Computed values

α-quartz SiO2 in P3221, Hf on Si's site next to interstitial O, in its lowest form at each charge by HSE06 hybrid DFT (remark: the supercell may bias an open shell's anisotropy; not checked against measurements) -> change in formation energy per unit tensile biaxial strain in the (001) plane for charge state -1 with the Fermi level at the valence band maximum -116 meV/%, strain derivative of the defect formation energy for uniaxial stress along [100] (tensile strain positive), charge state -1, EF at the VBM, minimum over defect orientations -86 meV/%, max. dE_f/dε over orientations (uniaxial stress ∥ [100], tensile ε > 0, q = -1, EF = E_VBM) -13 meV/%
Sb atom occupying an Nb site in amorphous NbN, mean over sites by RPBE on r²SCAN geometries (remark: not checked against measurements; a learned potential made the glass) -> substitutional formation energy referenced to bulk Sb and bulk Nb 3.89 eV
wurtzite-structure AlN containing 8.33 at.% calcium and 8.33 at.% hafnium relative to total cations, (0001) film at +3% biaxial strain, one quasi-random Al40Ca4Hf4N48 cell, uniform polarization reversal through the layered hexagonal structure by r2SCAN meta-GGA (remark: the same calculation in r2SCAN+rVV10 missed its lab check; real films switch at far lower fields) -> intrinsic coercive field from the maximum slope of the switching path, forward 19.8 MV/cm, theoretical intrinsic coercivity from the steepest slope of the polarization-reversal path, backward 19.1 MV/cm
bare (110)-oriented tantalum surface, surface Ta atom (bonded to 10 Ta, and to Ru of the adsorbate; level with the adsorbate-free surface's top heavy atom; one of 2 alike) beside the adsorbed product of the step RuCp2 → Ru(C5H5)* + C5H5*, coverage 0.81 per nm² by r²SCAN+rVV10 (remark: the product may have lower forms) -> length of the shortest tantalum–tantalum bond 2.74 Å, upper end of the Ta–Ta bond-length range 3.52 Å, Ta–Ru bond length to the adsorbate 2.46 Å